Calculated properties

cubic C in Fd-3m, no. 227, substitutional Be impurity next to a vacancy, charge +1, spin 1/2, about Cs symmetry, nucleus: C with 3 C at 1.50 to 1.51 Å, 4.1 Å from the atom with the most spin
functional: HSE06
remark: may not be the lowest state of this charge
principal ¹³C hyperfine coupling constant of smallest magnitude: 40.1 MHz
intermediate-magnitude principal value of the ¹³C hyperfine tensor: 41.5 MHz
A(¹³C) principal value (largest in magnitude): 121 MHz
core spin-polarisation contribution to the ¹³C Fermi contact term: -30.4 MHz

4H-SiC, substitutional Ir on the Si site, 4H polytype, charge -2, spin 3/2, on the hexagonal site of Si, about C3v symmetry, nucleus: C with 4 Si at 1.87 to 1.90 Å, 4.8 Å from the atom with the most spin, mean of 3 alike
functional: HSE06
principal ¹³C hyperfine coupling constant of smallest magnitude: 3.55 MHz
intermediate-magnitude principal value of the ¹³C hyperfine tensor: 3.55 MHz
A(¹³C) principal value (largest in magnitude): 4.66 MHz
core spin-polarisation contribution to the ¹³C Fermi contact term: -0.16 MHz